First-principles data

Formula	Symmetry	Functional	Enthalpy of formation [eV per atom]
monoclinic NiCaGe	#14	r2SCAN	-0.59
tetragonal BeRb3H5	#140	r2SCAN	-0.34
Ag2CuF5	Pbam	r2SCAN+U	-1.47
RbKCl2	R-3m	r2SCAN+rVV10	-2.28
tetragonal InAu2Sc2	#127	r2SCAN	-0.82
monoclinic Y5Se7	#12	r2SCAN+rVV10	-2.18
monoclinic YLaBa2Se4	#10	r2SCAN+rVV10	-2.25
orthorhombic Ni2Li3F7	#36	r2SCAN+U	-2.72
Ba2Au6InGe	C2/m	r2SCAN	-0.52
triclinic Ba9Ta2N12	#2	r2SCAN	-0.96
triclinic C18H26N2O10P2	#2	r2SCAN+rVV10	-0.56
trigonal W2Ta	#164	r2SCAN	-0.09